Calculated properties

We ran r²SCAN on ScCo3Si2 (space group C2/m, #12) and found that its magnetic moment is 0.13 μB per atom.
We ran r²SCAN on NiInHfS3 (space group P-1, #2) and found that its modulus of the Ni atomic spin moment with SO coupling is 0.78 μB and its net spin moment with SOC is 0.99 μB per formula unit.
We ran r²SCAN on Y12Ni6Si (space group Im-3) and found that its electric field gradient (EFG) Vzz at yttrium nuclei is -4.33 ×10²¹ V/m², its ηQ(Y) is 0.02, its electric field gradient (EFG) Vzz at nickel nuclei is -6.24 ×10²¹ V/m², its ηQ(Ni) is 0.94, its unsigned quadrupole coupling constant (QCC) of Ni is 24.4 MHz and its highest nuclear quadrupole resonance frequency of nickel is 13.9 MHz.
When V3CrFe2 (space group P4/mmm, #123) is calculated with r²SCAN, the intensity reflection coefficient at 450 nm is 53 %, the intensity reflection coefficient at 550 nm is 53 %, the intensity reflection coefficient at 633 nm is 52 % and the intensity reflection coefficient at 650 nm is 52 %.